Simulation summary

formula & space group & case & functional & static dielectric constant ε$_s$ (AMSET input) & effective polar optical phonon energy [meV] \\
\hline
rhombohedral BiInGe$_2$Te$_6$ & R3, no. 146 & temperature: 900, bands: hse06, carriers: electrons, doping: 19 & phonons at Γ and the response to a field (r2SCAN+rVV10) & 22.9 & 15 \\
monoclinic Ag$_3$Cu$_8$AuO$_6$ & C2/m, no. 12 & - & phonons at Γ and the response to a field (r2SCAN+U) & 8.5 & 17 \\
rhombohedral Bi$_2$SeS$_2$ & R$\bar{3}$m, no. 166 & temperature: 900, bands: hse06, carriers: holes, doping: 19 & phonons at Γ and the response to a field (r2SCAN+rVV10) & 58.1 & 26 \\
rhombohedral Cu$_3$Au$_3$Nb$_2$Te$_8$ & R3m, no. 160 & temperature: 600, bands: hse06, carriers: holes, doping: 19 & phonons at Γ and the response to a field (r2SCAN) & 10.0 & 13 \\